α-cristobalite SiO2(101) with 4.9 single silanols per nm², reaction O-H* + Pd(acac)2 → O-Pd(acac)* + Hacac (first ligand exchange), 1.63 nm² cell / HSE06-D3(BJ)//r2SCAN+rVV10 (remark: r2SCAN+rVV10 missed its lab check on barriers) / E(TS) − E(adsorbed reactants) 1.14 eV / ΔE‡ relative to separated reactants -0.51 eV / Ea,rev (from adsorbed products) 0.39 eV
Ge(111) whose top-layer Ge atoms each carry one Br, etch step (*Ge)3GeBr + HF(g) → (*Ge)3GeF + HBr(g) (HF replacing Br), 1.25 nm^2 surface supercell / ωB97M-V//r2SCAN+rVV10 with a CCSD(T) cluster correction (remark: r2SCAN+rVV10 missed its lab check on barriers; a higher saddle may lie on the way) / forward activation barrier starting from the adsorbed reactant 1.80 eV / energy of the transition state relative to the isolated reactants 1.63 eV / Ea,rev (from the adsorbed products) 1.28 eV